Simulation summary

crystal; symmetry; case; functional; remark; result
Σ41 (540)[001] symmetric tilt grain boundary in fcc Ir; -; -; r²SCAN; this method missed its lab check; "grain boundary energy 1.605 J/m^2; excess volume per unit area 0.30 angstrom"
amorphous oxide with a metal composition of In:Ga:Zn = 5:1:6; -; "Zn atom (bonded to 4 O; 2.48 Å from the defect) at interstitial H (charge +1; as a hydroxyl; nearest metals Zn at 2.4 Å, Zn at 2.5 Å, In at 2.5 Å, Zn at 2.5 Å and Ga at 2.6 Å)"; r²SCAN; "such values missed their lab check; a learned potential made the glass"; "⁶⁷Zn NMR quadrupolar coupling parameter C_Q 25.5 MHz; asymmetry parameter of the nuclear quadrupole interaction 0.39"
Langmuir–Hinshelwood step cyclo[C(C(C)(CH₃))CHCHC(CH₃)CHCH](a) + O(a) → cyclo[C(C(C)(CH₃))CHCHC(CH₂)CHCH](a) + OH(a) over Ru(0001); -; -; RPBE//rev-vdW-DF2; -; activation energy relative to the separately adsorbed reactants 1.71 eV
amorphous Ga-Zn-O with Ga:Zn = 2:1; -; O atom (bonded to 3 Ga at 1.84 to 1.99 Å), melt-quench model no. 1, without defects; r²SCAN; "such values missed their lab check; a learned potential made the glass"; "C_Q(¹⁷O) 6.71 MHz; asymmetry parameter of the nuclear quadrupole interaction 0.33"
ScSi; Cmcm, No. 63; Si-rich by 0.2 at.%; PBEsol + transition-state theory with r2SCAN vibrations; "the same calculation in r2SCAN missed its lab check on diffusion in compounds; a lower path may exist"; "activation energy for net-transport (non-tracer) diffusion of whole formula units along the c axis at 300 °C 3.20 eV; log10 Dc of whole formula units (Dc in cm²/s, net transport along c, not tracer) at 100 °C -44.9; log10 Dc of whole formula units (Dc in cm²/s, net transport along c, not tracer) at 300 °C -29.9; log10 Dc of whole formula units (Dc in cm²/s, net transport along c, not tracer) at 400 °C -25.7"
fluorinated β-Ga₂O₃(010) with 11.6 F/nm²; -; ligand transfer F* + Ga(CH3)3 → CH3* + GaF(CH3)2, which hands CH3 to a top Ga atom (originally bonded to 3 F and 2 O), simulation cell with a 1.37 nm² cross-section parallel to the surface; r2SCAN+rVV10; "a ligand has nearly transferred in the adsorbed state; the surface is metastable, as it has a lower form"; zero-point correction to the adsorption energy before reaction 0.01 eV
an isolated pair of neutral Cu and Re atoms; -; lowest electronic state found, relative to the separate atoms; scalar-relativistic CCSD(T); "not checked against measurements; lacks spin-orbit coupling, which matters here"; "interaction energy at a separation of 1.3 Å 36.98 eV; interaction energy at a separation of 1.4 Å 23.63 eV; interaction energy at a separation of 1.6 Å 9.546 eV; interaction energy at a separation of 1.8 Å 3.122 eV; interaction energy at a separation of 2 Å 0.395 eV; interaction energy at a separation of 2.2 Å -0.683 eV"
amorphous In-Ga-Zn oxide (In:Ga:Zn = 4:2:3); -; In atom (bonded to 6 O at 2.12 to 2.23 Å), defect-free, quenched sample 5; LAK on r2SCAN geometries; "such values missed their lab check, which had only other elements; a learned potential made the glass"; ¹¹⁵In C_Q -112 MHz
short-circuited TiN(111)/Pca2_1-Hf₀.₅Zr₀.₅O₂(001)/TiN(111) heterostructure with each electrode terminated by its Ti plane; -; 6 cation planes thick, ordered alloy, rock-salt TiN strained to fit the film, abrupt single-domain model, polarization counted from cubic fluorite, at the interface that the polarization points toward; r2SCAN+rVV10; "not checked against measurements; the film became distorted at an interface; the film reconstructed here"; "d_int (last cation plane of the film to first plane of the electrode) 2.64 angstrom; Δz_buckling (first electrode layer) 0.21 angstrom; Bader charge summed over the near half of the electrode, per interface area 5.90 e/nm²; mean Bader charge on the outermost oxygen atoms of the film -1.41 e; height of the film's outermost O atom relative to its last cation plane 1.55 angstrom"
amorphous SiO₂ surface with 1.4 free OH/nm²; -; "etch step (*O)2SiF2 + HF(g) → (*O)SiF3 + *OH (HF breaking the Si-O back bond; once the site has reacted with 1 HF), attack on the 1.60 Å bond of the Si with pre-reaction bonds to F (1.58, 1.58 Å) and O (1.59, 1.60 Å), in a cell of 1.45 nm²"; HSE06-D3(BJ)//r2SCAN+rVV10 with a CCSD(T) cluster correction; "not checked against measurements; one patch of a glass that a learned potential made; one site of one small amorphous model; the surface is metastable, as it has a lower form"; "pre-reaction adsorption energy (negative = favorable) -0.42 eV; reaction energy from separated reactants to product -0.34 eV"
amorphous InGaZnO₄; -; "O atom (bonded to 2 In and 1 Ga; 2.18 Å from the defect) at interstitial H (charge -1; as a hydroxyl; nearest metals In at 2.5 Å, Ga at 2.6 Å, Ga at 2.7 Å, In at 2.8 Å and Ga at 2.9 Å)"; LAK on r2SCAN geometries; "such values missed their lab check; a learned potential made the glass; metals trap two of the electrons, and in HSE06 such forms are almost never as stable as charge +1"; C_Q(¹⁷O) 4.97 MHz
heavily bromine-doped β-Ga₂O₃ (C2/m) with dopants occupying 5.56% of the oxygen sites (3.2×10²¹ atoms/cm³); -; periodic array of neutral dopants, site beside 3 Ga (1 of them tetrahedral), at the undoped r2SCAN lattice, no spin-orbit coupling; HSE06 on r2SCAN geometries; "not checked against measurements; forms that distort the whole host were lower"; "doping-induced valence band edge shift (aligned at the host cores) 0.381 eV; spectral weight retained by the valence band edge 54 %; Br share of the VB edge 30 %; conduction-band shift ΔEc relative to the undoped crystal, aligned at the host cores -0.287 eV; Bloch spectral weight of the CB edge 91 %; Br share of the CB edge 2.0 %"
sinoite (Si₂ON₂); -; nickel in an interstitial position (Niᵢ), using elemental reference phases for the atomic chemical potentials; HSE; "a lower state may be missing; a hybrid suits this metal reservoir poorly; not checked against measurements"; ΔEf(q = -2) with the Fermi energy at the VBM 13.41 eV
dissociation of an isolated GeBrI₃ molecule into GeI₃ and Br⁻ upon capture of a free electron; -; -; r2SCAN-D4//ωB97X-D3(BJ); not checked against measurements; minimum energy thermochemically required for the reaction at 0 K -0.48 eV
gas-phase dissociative electron attachment e⁻ + SnMe3(CH2Ph) → SnMe3 + CH2Ph⁻; -; -; ωB97M-V//ωB97X-D3(BJ); not checked against measurements; minimum energy thermochemically required for the reaction at 0 K 1.68 eV
CH on Co(0001); -; 0.85 nm² of surface per periodic cell; rev-vdW-DF2; the program warned about an electronic state; "WF at 9.4 per nm² 4.22 eV; layer-averaged Bader charge of the adsorbates at a surface density of 9.4 nm⁻² -0.45 e; WF at 11.8 per nm² 3.98 eV; layer-averaged Bader charge of the adsorbates at a surface density of 11.8 nm⁻² -0.41 e"